crystal & symmetry & case & theory & remark & lattice thermal conductivity κ$_L$ at 200 K [W/mK] & lattice thermal conductivity κ$_L$ at 400 K [W/mK] & lattice thermal conductivity κ$_L$ at 600 K [W/mK] \\
\hline
zincblende indium arsenide & #216 & Er substitutional on In, charge state 0, 1×10²⁰ defects per cm³ & HSE06 (partly with r2SCAN force constants) + T-matrix and Boltzmann transport & the same calculation in r2SCAN missed its lab check & 20.8 & 11.6 & 7.94 \\
4H-SiC & P6$_3$mc & Sc$_{C}$, 4H structure, Sc relaxed to an interstitial-like position next to the vacant hexagonal carbon site, defect charge +1, 1×10²⁰ defects per cm³, excluding scattering by free carriers, mean over crystal directions & HSE06 (partly with r2SCAN force constants) + T-matrix and Boltzmann transport & the same calculation in r2SCAN missed its lab check on dopants that give free carriers; the defect's scattering is probably a little low; from a small supercell, whose images affect the defect strongly & 319 & 135 & 92.1 \\
cubic MgO & Fm$\bar{3}$m & Zn$_{i}$, charge state +2, free-carrier scattering neglected, defect concentration 1 × 10²⁰ cm⁻³ & PBEsol (partly with r2SCAN force constants) + T-matrix and Boltzmann transport & the same calculation in r2SCAN missed its lab check on dopants that give free carriers; the defect's scattering is probably a little low & 40.6 & 25.2 & 17.8 \\
monoclinic ZrO$_2$ & - & Mg$_{Zr}$, direction-averaged, q = -2, n$_{def}$ = 1e20 cm⁻³, carrier-phonon scattering not included & r2SCAN + T-matrix and Boltzmann transport & this method missed its lab check on dopants that give free carriers; the defect's scattering is probably a little low; the host's anharmonic force constants fit less well than usual & 13.5 & 7.16 & 5.11 \\
wurtzite BeO & - & Hf$_{Be}$, direction-averaged, q = +2, n$_{def}$ = 1e20 cm⁻³, carrier-phonon scattering not included & PBEsol (partly with r2SCAN force constants) + T-matrix and Boltzmann transport & the same calculation in r2SCAN missed its lab check on dopants that give free carriers; the defect's scattering is probably a little low; rough, as a distortion around the defect is nearly unstable & 136 & 113 & 85.9 \\
rutile SnO$_2$ & P4$_2$/mnm & H$_{i}$, direction-averaged, q = +1, n$_{def}$ = 1e20 cm⁻³, carrier-phonon scattering not included & r2SCAN + T-matrix and Boltzmann transport & this method missed its lab check on dopants that give free carriers; the defect's scattering is probably a little low & 66.4 & 30.4 & 19.6 \\
diamond cubic Si & Fd$\bar{3}$m & Tl$_{Si}$, charge state -1, free-carrier scattering neglected, defect concentration 1 × 10²⁰ cm⁻³ & HSE06 (partly with r2SCAN force constants) + T-matrix and Boltzmann transport & the same calculation in r2SCAN missed its lab check on dopants that give free carriers & 78.1 & 50.5 & 37.8 \\
beta-Si$_3$N$_4$ & - & vanadium incorporated on the silicon sublattice, 1 × 10^20 defects per cm^3, each with charge -1 and 2 unpaired electrons, no scattering by free carriers, mean over crystal directions & PBEsol (partly with r2SCAN force constants) + T-matrix and Boltzmann transport & the same calculation in r2SCAN missed its lab check on dopants that give free carriers; the defect's scattering is probably a little low; leaves out scattering by the defect's spin or reorientation; this method makes the pure crystal's conductivity far too high & 93.3 & 54.1 & 39.3 \\
alpha-Ga$_2$O$_3$ & - & Si$_{Ga}$, direction-averaged, q = +1, n$_{def}$ = 1e20 cm⁻³, carrier-phonon scattering not included & r2SCAN + T-matrix and Boltzmann transport & this method missed its lab check on dopants that give free carriers; the defect's scattering is probably a little low & 25.5 & 11.2 & 7.33 \\
cubic BN & - & As$_{i}$, charge state +3, free-carrier scattering neglected, defect concentration 1 × 10²⁰ cm⁻³ & HSE06 (partly with r2SCAN force constants) + T-matrix and Boltzmann transport & the same calculation in r2SCAN missed its lab check on dopants that give free carriers; the defect's scattering is probably a little low & 384 & 209 & 186 \\
wurtzite ZnO & P63mc & P on O's site, neutral, 1 unpaired electron, 1e20 defects/cm³, averaged over directions & PBEsol (partly with r2SCAN force constants) + T-matrix and Boltzmann transport & the same calculation in r2SCAN missed its lab check; leaves out scattering by the defect's spin or reorientation; the change in the bonds probably reaches beyond the atoms calculated; sensitive to a small gap between the defect's levels & 39.8 & 21.5 & 14.4 \\
C & Fd-3m & Zn on C's site, charge +1, 3 unpaired electrons, no free-carrier scattering, 1e20 defects/cm³ & PBEsol (partly with r2SCAN force constants) + T-matrix and Boltzmann transport & the same calculation in r2SCAN missed its lab check on dopants that give free carriers; leaves out scattering by the defect's spin or reorientation; from a small supercell, whose images affect the defect strongly & 928 & 519 & 440 \\
bixbyite In$_2$O$_3$ & Ia$\bar{3}$ & B$_{i}$, charge state +3, free-carrier scattering neglected, defect concentration 1 × 10²⁰ cm⁻³ & PBEsol (partly with r2SCAN force constants) + T-matrix and Boltzmann transport & the same calculation in r2SCAN missed its lab check on dopants that give free carriers; the defect's scattering is probably a little low & 13.5 & 7.19 & 5.15 \\
zinc-blende GeSi & F-43m & Sb on Si's site, ordered model, charge +1, no free-carrier scattering, 1e20 defects/cm³ & PBEsol (partly with r2SCAN force constants) + T-matrix and Boltzmann transport & the same calculation in r2SCAN missed its lab check on dopants that give free carriers; the real, disordered material conducts heat much less well & 68.9 & 39.0 & 28.0 \\
wurtzite GaN & - & Cr$_{Ga}$, 1 × 10^20 defects per cm^3, each with charge +1 and 2 unpaired electrons, no scattering by free carriers, mean over crystal directions & HSE06 (partly with r2SCAN force constants) + T-matrix and Boltzmann transport & the same calculation in r2SCAN missed its lab check on dopants that give free carriers; the defect's scattering is probably a little low; leaves out scattering by the defect's spin or reorientation; the change in the bonds probably reaches beyond the atoms calculated; from a small supercell, whose images affect the defect strongly & 314 & 138 & 90.0 \\
zinc blende GaAs & - & P$_{i}$, charge state +1, free-carrier scattering neglected, defect concentration 1 × 10²⁰ cm⁻³ & PBEsol (partly with r2SCAN force constants) + T-matrix and Boltzmann transport & the same calculation in r2SCAN missed its lab check on dopants that give free carriers; the defect's scattering is probably a little low; from a small supercell, whose images affect the defect strongly & 18.2 & 11.4 & 8.38 \\